1. LiZn2ScO4 in I-42m, no. 121: r2SCAN+D3(BJ) formation energy per atom -2.36 eV per atom